First-principles data

chlorinated monoclinic HfO₂(1̄11) surface with 2.3 terminal and 6.9 bridging Cl atoms per nm², Mo(CO)6 adsorbed, 1.31 nm² surface unit cell, gas-phase pressure of 10 Pa by transition-state theory on rev-vdW-DF2//r2SCAN+rVV10 (remark: not checked against measurements; includes the strain of a crowded layer) -> log10 of the equilibrium fractional coverage by the intact molecule, ignoring reactions (250 °C) -9.9